Within DFT (r2SCAN), hcp Ru Σ7 (21-30)[0001] symmetrical tilt grain boundary with Mg impurity (energetically preferred site, 0.61 nm² of boundary area per solute atom) is found to have a d_min(Mg-Ru) at the Mg solute of 2.71 angstrom, a Bader charge of solute Mg of 1.61 e and a Mg solute Voronoi volume of 17.4 Å³.
Within DFT (r2SCAN), Mg substituting for Al at the Σ3 (112)[1-10] symmetric tilt grain boundary in CsCl-type RuAl (most stable site, one solute atom per 0.87 nm²) (remark: the host has moments that may be an artifact) is found to have a d_min(Mg-Ru) at the Mg solute of 2.61 angstrom, a d_min(Mg-Al) at the Mg solute of 2.72 angstrom, a Bader charge of solute Mg of 1.59 e, an on-site moment of the Mg solute by Hirshfeld population analysis of 0.00 μ_B and a Mg solute Voronoi volume of 14.3 Å³.